At the PET-MAD-S 1.6+D3(BJ) (machine-learned potential) level, the (110) surface of zinc-blende InP in F-43m (8.4 Å film) shows a γ_surf of 0.84 J/m2. Experimentally, the (110) surface of InP (F-43m) has a surface energy of 0.86 J/m² ((110) face, fracture surface energy).
At the PW91 level, a FeB-type zirconium monosilicide(010) slab (thickness t = 5.7 Å) shows a work function of 3.76 eV.
According to LDA, SnPtS4 in #12 has a harmonic average of the effective mass of holes over crystal directions of 0.476 m_e.
According to PBEsol, a Zn2SSe(010) slab in #26 (thickness t = 13.7 Å) has an E_vac − E_CBM of 4.15 eV.
According to PET-OMat-S (machine-learned potential), Nb2CN in #12 has a formation enthalpy of -0.76 eV/atom.
According to LDA, the (100) surface of Ge5Si in Imm2 (4.0 Å film, hydrogen-capped) has a computed electronic band gap of 2.15 eV.
At the HSE06 level, a La2YScO6(010) slab in #8 (thickness t = 5.6 Å) shows an E_vac − E_CBM of 1.05 eV.
According to r2SCAN, Hf substituting for Ti in TiNbGe4 in C2 (1 in 5) has a DOS within ~0.4 eV of EF of 0.466 states/eV per atom.
At the PBEsol level, PtSTe in #156 shows a unit cell dimension a of 3.832 angstrom, a c of 4.754 angstrom, a ρ of 9.744 g/cm³, a mean distance to the closest neighbouring atom of 2.536 angstrom and a closest atom–atom distance of 2.484 angstrom.
According to r2SCAN, Cd3Te2Se in #8 has a formation enthalpy of -0.62 eV/atom.
According to PBE+D3, a neutral Al-on-S antisite in Al2SeS in P-6m2 (72-atom cell, from the pure elements) (remark: doubtful: it includes the strain energy of another functional's geometry) has a ΔEf of 4.58 eV.
At the r2SCAN+rVV10 level, In substituting for Mg (site 1 of 2) in MgS in P63mc (1 in 16) (remark: doubtful: it includes the strain energy of another functional's geometry) shows a substitution energy of 3.17 eV.
At the WC level, a rock-salt magnesia(001) slab (thickness t = 8.4 Å) shows an E_vac − E_CBM of 1.55 eV. In the lab, MgO (Fm-3m) shows an electron affinity of 1 eV.
According to PBEsol, an α-quartz germanium oxide(0001) slab in #152 (thickness t = 13.3 Å) has an E_vac − E_CBM of 5.06 eV.
At the PBE level, SnPbS2 in P4/mmm (remark: doubtful: the cell and its end members may not have kept one structure) shows a ΔE_mix vs. Fm-3m PbS and Fm-3m SnS of 7.145 meV per atom.
At the r2SCAN level, a (010) slab of CaSb2 (calcium diantimonide) (approximately 9 Å thick) shows a computed electronic band gap of 0.00 eV.